Calculated properties

| Compound | Symmetry | System | Theory | Remark | Surface energy γ [J m⁻²] |
|---|---|---|---|---|---|
| Ti5In4Al | P4/mmm | (101) surface, 8.7 Å film | r2SCAN+rVV10 | doubtful: it includes the strain energy of another functional's geometry | 1.89 |
| WMo3Ru4 | P-6m2 | (11-20) surface, 4.1 Å film | AM05 | doubtful: it includes the strain energy of another functional's geometry | 3.18 |
| Li2PbF6 | P-31m | (11-20) surface, 7.6 Å film | DFT-r2SCAN | doubtful: it includes the strain energy of another functional's geometry | 0.93 |
| uranium copper oxide UCuO<sub>4</sub> | P2<sub>1</sub>/c, No. 14 | (001) facet, thickness t = 11.4 Å | MACE-MPA-0 (machine-learned potential) | - | 0.66 |
| Sc<sub>5</sub>CN<sub>4</sub> | I4/m, No. 87 | (100) facet, thickness t = 10.7 Å | DFT-r2SCAN | - | 1.89 |
| ScPt<sub>2</sub>Zn intermetallic | P6<sub>3</sub>/mmc, No. 194 | (11-20) facet, thickness t = 10.6 Å | PET-OMAD-S (machine-learned potential) | - | 1.49 |
| tungsten molybdenum chromium carbide WMoCrC<sub>3</sub> | P3m1, No. 156 | (11-20) facet, thickness t = 5.7 Å | DFT-r2SCAN | - | 3.57 |
| Na2ThF6 | P321 | (10-10) surface, 10.4 Å film | r2SCAN+SOC | doubtful: it includes the strain energy of another functional's geometry | 0.31 |
| Sc<sub>2</sub>IrPt intermetallic | P4/mmm, No. 123 | (110) facet, thickness t = 6.8 Å | DFT-HSE06 | doubtful: it includes the strain energy of another functional's geometry | 1.61 |
| barium copper tin antimonide BaCuSnSb | Cmcm, No. 63 | (001) facet, thickness t = 12.0 Å | HISS | doubtful: it includes the strain energy of another functional's geometry | 0.53 |
| TaCoNi intermetallic | I4mm, No. 107 | (100) facet, thickness t = 4.7 Å | DFT-PBEsol | - | 3.12 |
| NiBi<sub>4</sub> intermetallic | P4/nbm, No. 125 | (100) facet, thickness t = 13.0 Å | DFT (LDA) | doubtful: it includes the strain energy of another functional's geometry | 0.54 |
| calcium iron nitride Ca<sub>3</sub>FeN<sub>3</sub> | Cmcm, No. 63 | (001) facet, thickness t = 5.0 Å | PET-OMat-S (machine-learned potential) | - | 0.68 |
| V<sub>11</sub>Ru intermetallic | Immm, No. 71 | (001) facet, thickness t = 6.2 Å | PET-MAD-S 1.6 (machine-learned potential) | - | 2.91 |
| barium strontium palladium phosphide BaSrPd<sub>2</sub>P<sub>2</sub> | P-3m1, No. 164 | (11-20) facet, thickness t = 6.2 Å | mBEEF | doubtful: it includes the strain energy of another functional's geometry | 0.86 |
| gold tin antimonide AuSn<sub>2</sub>Sb | R3m, No. 160 | (11-20) facet, thickness t = 4.1 Å | PBEsol+D3(BJ) | doubtful: it includes the strain energy of another functional's geometry | 0.90 |